YZnAsO [P4/nmm], light: lamp, lifetime: 1, gap: HSE06, bands: semilocal by AMSET (on r2SCAN's bands) => electron mobility μ_n in the solar cell 15.3 cm2/V·s, hole mobility (μ_h) of the cell's absorber 33.1 cm2/V·s
ordered Mg0.5Cd0.5Se [Pna2_1], light: 450, lifetime: 1, gap: HSE06, bands: semilocal by AMSET (on r2SCAN's bands) => electron mobility μ_n in the solar cell 182.2 cm2/V·s, hole mobility (μ_h) of the cell's absorber 10.7 cm2/V·s
Ga2AlAs3 [Imm2], light: lamp, lifetime: 1, gap: HSE06, bands: semilocal by AMSET (on r2SCAN's bands) => electron mobility μ_n in the solar cell 3526.1 cm2/V·s, hole mobility (μ_h) of the cell's absorber 260.8 cm2/V·s
chalcopyrite lithium indium telluride, light: 520, lifetime: 1, gap: G0W0, bands: semilocal by AMSET (on r2SCAN's bands) => electron mobility μ_n in the solar cell 118.1 cm2/V·s, hole mobility (μ_h) of the cell's absorber 30.9 cm2/V·s
PbSn6GeS8 [R3], light: lamp, lifetime: 1, gap: HSE06, bands: semilocal by AMSET (on r2SCAN's bands) => electron mobility μ_n in the solar cell 32.9 cm2/V·s, hole mobility (μ_h) of the cell's absorber 27.7 cm2/V·s
Zn4In2AsPTe4 [Pmm2], light: sun, lifetime: 1, gap: HSE06, bands: semilocal by AMSET (on r2SCAN's bands) => electron mobility μ_n in the solar cell 1023.6 cm2/V·s, hole mobility (μ_h) of the cell's absorber 96.4 cm2/V·s
Pb5SnO8 [P21212] by AMSET (on r2SCAN's bands) => electron mobility μ_n in the solar cell 39.6 cm2/V·s, hole mobility (μ_h) of the cell's absorber 6.4 cm2/V·s
In13P11S3 [Cc] by AMSET (on r2SCAN's bands) => electron mobility μ_n in the solar cell 946.7 cm2/V·s, hole mobility (μ_h) of the cell's absorber 16.0 cm2/V·s
Cd2Zn3Se5 [I-4m2], light: lamp, lifetime: 1, gap: HSE06, bands: semilocal by AMSET (on r2SCAN's bands) => electron mobility μ_n in the solar cell 445.1 cm2/V·s, hole mobility (μ_h) of the cell's absorber 27.4 cm2/V·s
Ba3CdZnSc2As2O5 [I-4m2], light: sun, lifetime: 1, gap: HSE06, bands: semilocal by AMSET (on r2SCAN's bands) => electron mobility μ_n in the solar cell 61.1 cm2/V·s, hole mobility (μ_h) of the cell's absorber 24.8 cm2/V·s
ZnAl2SnAs4 [I-42m], light: sun, lifetime: 1, gap: HSE06, bands: hse06 by AMSET (on HSE06's bands) => electron mobility μ_n in the solar cell 1032.2 cm2/V·s, hole mobility (μ_h) of the cell's absorber 273.6 cm2/V·s
LiGaAl2As2Se2 [P-4m2], light: 520, lifetime: 1, gap: HSE06, bands: semilocal, shift: -0.15 by AMSET (on r2SCAN's bands) (remark: with an input set by hand) => electron mobility μ_n in the solar cell 435.6 cm2/V·s, hole mobility (μ_h) of the cell's absorber 58.7 cm2/V·s